Computed values

At the PBEsol level, In2SeS in P2/m (remark: without LO-TO splitting) shows a maximum zone-center phonon frequency (no LO-TO splitting) of 303 1/cm.

At the PET-OMat-S (machine-learned potential) level, Co3Ge2S2 in R-3m (remark: without LO-TO splitting) shows a maximum zone-center phonon frequency (no LO-TO splitting) of 440 1/cm.